{"compound": "IO6PbPd", "space_group": "C2", "method": "r2SCAN meta-GGA", "shortest I–O distance [Å]": 1.86, "shortest Pd–O distance [Å]": 2.01, "shortest Pb–O distance [Å]": 2.50}
{"compound": "As2BaO8Pt", "space_group": "P-3", "method": "r2SCAN meta-GGA", "shortest As–O distance [Å]": 1.66, "shortest Pt–O distance [Å]": 1.99, "shortest Ba–O distance [Å]": 2.92}
{"compound": "Al4Au3Ba2Cu", "space_group": "P-4m2", "method": "r2SCAN meta-GGA", "shortest Au–Al distance [Å]": 2.59, "shortest Cu–Al distance [Å]": 2.59, "shortest Ba–Cu distance [Å]": 3.46}
{"compound": "Na2H2P2O6·6H2O", "space_group": "C2/c", "method": "r2SCAN+rVV10", "shortest H–O distance [Å]": 0.97, "shortest P–O distance [Å]": 1.51, "shortest Na–O distance [Å]": 2.30}
{"compound": "CoMg2Y", "space_group": "P-1", "method": "r2SCAN meta-GGA", "minimum Co–Co interatomic distance [Å]": 2.28, "shortest Mg–Co distance [Å]": 2.62, "shortest Y–Co distance [Å]": 2.83}
{"compound": "C54-Si2Ti", "method": "r2SCAN meta-GGA", "minimum Si–Si interatomic distance [Å]": 2.52, "shortest Ti–Si distance [Å]": 2.54}
{"compound": "C14H12CuN2O8S2", "space_group": "P-1", "method": "r2SCAN+rVV10", "shortest H–O distance [Å]": 0.97, "shortest H–C distance [Å]": 1.08, "shortest C–O distance [Å]": 1.24, "shortest N–C distance [Å]": 1.37, "minimum C–C interatomic distance [Å]": 1.38, "shortest O–S distance [Å]": 1.44}
{"compound": "MnTe3", "space_group": "P21/c", "method": "r2SCAN+rVV10", "shortest Mn–Te distance [Å]": 2.72}
{"compound": "C22H30NiS4", "space_group": "P-1", "method": "r2SCAN+rVV10", "shortest C–H distance [Å]": 1.08, "minimum C–C interatomic distance [Å]": 1.39, "shortest C–S distance [Å]": 1.82, "shortest Ni–S distance [Å]": 2.15}
{"compound": "BaCaCuO3", "space_group": "C2/m", "method": "r2SCAN+U", "shortest Cu–O distance [Å]": 1.94, "shortest Ca–O distance [Å]": 2.39, "shortest Ba–O distance [Å]": 2.55}
{"compound": "CaZn2Al5", "space_group": "Immm", "method": "r2SCAN meta-GGA", "shortest Zn–Al distance [Å]": 2.51, "shortest Ca–Zn distance [Å]": 3.11}
{"compound": "LaPtZr", "space_group": "P4/nmm", "method": "r2SCAN meta-GGA", "shortest Zr–Pt distance [Å]": 2.72, "shortest La–Pt distance [Å]": 2.94}
{"compound": "BaZn2(SeO3)2Cl2", "space_group": "R-3m", "method": "r2SCAN meta-GGA", "shortest Se–O distance [Å]": 1.71, "shortest Zn–O distance [Å]": 1.97, "shortest Zn–Cl distance [Å]": 2.25, "shortest Ba–O distance [Å]": 3.12}
{"compound": "Ag2CaF8Si", "space_group": "P2/m", "method": "r2SCAN meta-GGA", "shortest Si–F distance [Å]": 1.67, "shortest Ca–F distance [Å]": 2.18, "shortest Ag–F distance [Å]": 2.35}
{"compound": "La2Au2Zn", "space_group": "P4/mbm", "method": "r2SCAN meta-GGA", "minimum Au–Au interatomic distance [Å]": 2.91, "shortest La–Au distance [Å]": 3.00, "shortest Au–Zn distance [Å]": 3.16}
{"compound": "Al3B4O12Pu", "space_group": "C2", "method": "r2SCAN meta-GGA", "shortest B–O distance [Å]": 1.36, "shortest Al–O distance [Å]": 1.84, "shortest Pu–O distance [Å]": 2.36}
{"compound": "AgBr8Cs3Mn2", "space_group": "P-3m1", "method": "r2SCAN+U+rVV10", "shortest Mn–Br distance [Å]": 2.44, "shortest Ag–Br distance [Å]": 2.83, "shortest Cs–Br distance [Å]": 3.44}
{"compound": "Cu2K2PaTe4", "space_group": "C2/m", "method": "r2SCAN+rVV10", "shortest Cu–Te distance [Å]": 2.64, "shortest Pa–Te distance [Å]": 3.07, "shortest K–Te distance [Å]": 3.46}
{"compound": "C15H7NO3S", "space_group": "P-1", "method": "r2SCAN+rVV10", "shortest C–H distance [Å]": 1.07, "minimum C–C interatomic distance [Å]": 1.21, "shortest C–O distance [Å]": 1.23, "shortest O–N distance [Å]": 1.23, "shortest C–S distance [Å]": 1.72}
{"compound": "BaNbRbSe4", "space_group": "P21/m", "method": "r2SCAN+rVV10", "shortest Nb–Se distance [Å]": 2.39, "shortest Ba–Se distance [Å]": 3.29, "shortest Rb–Se distance [Å]": 3.47}
{"compound": "BaCrCuF7", "space_group": "C2", "method": "r2SCAN+U", "shortest Cu–F distance [Å]": 1.84, "shortest Cr–F distance [Å]": 1.87, "shortest Ba–F distance [Å]": 2.67}
{"compound": "Zr2Ru5B4", "space_group": "Pbam", "method": "r2SCAN meta-GGA", "minimum B–B interatomic distance [Å]": 1.74, "shortest Ru–B distance [Å]": 2.16, "shortest Zr–Ru distance [Å]": 2.71}
{"compound": "Ba4PtSr", "space_group": "Cmcm", "method": "r2SCAN meta-GGA", "shortest Ba–Pt distance [Å]": 3.06, "shortest Ba–Sr distance [Å]": 4.42}
{"compound": "Ho5In3", "space_group": "I4/mcm", "method": "r2SCAN meta-GGA", "minimum Ho–Ho interatomic distance [Å]": 2.99, "minimum In–In interatomic distance [Å]": 2.99, "shortest Ho–In distance [Å]": 3.14}